With r2SCAN, we obtain for an O atom (neighbours Ga at 1.86 Å (which has 4 O), In at 2.20 Å (5 O), In at 2.32 Å (5 O), In at 2.43 Å (5 O); 2.75 Å from the defect) at an O vacancy holding one H (charge +1; as H on metal; the missing O was bonded to 1 In, 1 Ga and 1 Zn; nearest metals Zn at 1.8 Å, In at 2.0 Å, Ga at 2.8 Å, Zn at 3.0 Å and Zn at 3.3 Å) in low-density a-InGaZnO4 (ρ = 5.24 g/cm³) (remark: such values missed their lab check; a learned potential made the glass; the structure isn't a minimum in HSE06; the sign means little, as η is near 1) an oxygen-17 quadrupolar coupling C_Q of 3.30 MHz and an EFG asymmetry parameter η of 0.98.